Computed values

When K2Ni5Si4 in C2/m is calculated with r2SCAN, the formation energy is -0.29 eV/atom.

When SrLuCuS3 in Cmcm is calculated with r2SCAN+rVV10, the formation energy is -1.94 eV/atom.

When Mg4CdSe5 in Cmc21 is calculated with r2SCAN, the formation energy is -1.33 eV/atom.

When Tl2CeCu2Se4 in C2/m is calculated with r2SCAN, the formation energy is -0.91 eV/atom.

We ran r2SCAN on Pr2Rh2Cu in Cmce and found that its formation energy is -0.57 eV/atom.

When Ca4PtO6 in R-3c is calculated with r2SCAN, the formation energy is -2.58 eV/atom.

When Ac3Cu2Ge4 in C2/m is calculated with r2SCAN, the formation energy is -0.75 eV/atom.

We ran HSEsol on MgP2 in Pna2_1 and found that its formation energy is -0.44 eV/atom.

When orthorhombic copper(II) sulfide in Cmcm is calculated with r2SCAN, the formation energy is -0.28 eV/atom. In the lab, CuS (hexagonal, P63/mmc) shows a formation enthalpy of -53 kJ/mol.

We ran r2SCAN on Dy3Cu3Sb4 in I-43d and found that its formation energy is -0.84 eV/atom.

When ScCu3Al2 in P6_3/mmc is calculated with r2SCAN, the formation energy is -0.37 eV/atom.

We ran r2SCAN on LaRhCd3 in P2_1/m and found that its formation energy is -0.45 eV/atom.

We ran r2SCAN+U+rVV10 on chromium triiodide in P6_3/mcm and found that its formation energy is -0.53 eV/atom. Experiment gives CrI3 (phase not stated) a formation enthalpy of -200 kJ/mol, or -0.518 eV/atom (298 K).

When neodymium carbodiimide in C2/m is calculated with r2SCAN+rVV10, the formation energy is -0.92 eV/atom.

When rubidium hexahydroxostannate in R-3 is calculated with r2SCAN+rVV10, the formation energy is -1.48 eV/atom.

When Fe3Pd4Cu in P4/mmm is calculated with r2SCAN, the formation energy is -0.12 eV/atom.

When SnAsTe3 in R3m is calculated with optB86b-vdW, the formation energy is -0.10 eV/atom.

When Gd2TiO5 in Pnma is calculated with r2SCAN+U, the formation energy is -3.71 eV/atom.

We ran r2SCAN on TaFeSi in Pnma and found that its formation energy is -0.53 eV/atom.

When MgAuInSe3 in P1 is calculated with r2SCAN+rVV10, the formation energy is -0.70 eV/atom.

When Ag2ZnSiO4 in Pc is calculated with r2SCAN+rVV10, the formation energy is -1.63 eV/atom.

We ran r2SCAN+rVV10 on La3HgO in Imma and found that its formation energy is -1.53 eV/atom.

When terbium(III) oxide in C2/m is calculated with r2SCAN, the formation energy is -3.85 eV/atom. Measurements on Tb2O3 (cubic, Ia-3) find a formation enthalpy of -1865.2 kJ/mol (298 K).

We ran r2SCAN on Ba3Au2Sn3 in Cmcm and found that its formation energy is -0.77 eV/atom.